DFT results

Task: estimate the HSE06 ΔSCF on r²SCAN+rVV10 geometries result for a surface Mg atom (bonded to 5 O, and to N of the adsorbate; 0.1 Å above the adsorbate-free surface's top heavy atom; Mg-O 2.03 to 2.31 Å, Mg-adsorbate N 2.45 Å) beside intact adsorbed W(NtBu)2(NMe2)2 on bare MgO(100) (coverage 0.57 per nm²) (remark: its lab check passed, but had no case like this).
Answer: Mg 2p3/2 binding energy shift relative to the substrate peak 0.68 eV